First-principles data

The reaction Si-H* + Hf(NEtMe)4 → Si-Hf(NEtMe)3* + HNEtMe (Hf(NEtMe)4 = tetrakis(ethylmethylamido)hafnium) on (101) face of α-cristobalite (SiO₂) bearing 4.9 silicon–hydrogen bonds per square nanometer (lateral cell area: 1.63 nm²) was studied in r2SCAN+rVV10, where its Bader charge of the reacting Si atom at the transition state equals 2.07 e, its Bader charge of the reacting H atom at the transition state equals 0.29 e, its Bader charge of the reacting Hf atom at the transition state equals 2.38 e and its Bader charge of the reacting N atom at the transition state equals -1.22 e.

Within rev-vdW-DF2//r2SCAN+rVV10, the reaction [C6H5N]H* + Cu(hfac)2 → [C6H5N]Cu(hfac)* + Hhfac (Cu(hfac)2 = bis(hexafluoroacetylacetonato)copper) at a full inhibitor layer of aniline (bound by aniline → C6H6N* + ½ H2; 5.4 per nm²) on bare Cu(111) (1.48 nm² cell) (remark: not checked against measurements; a lower path may exist; crowded by its periodic images; from a constrained structure, not a true saddle) is found to have an activation barrier (from the adsorbed state) of 6.20 eV.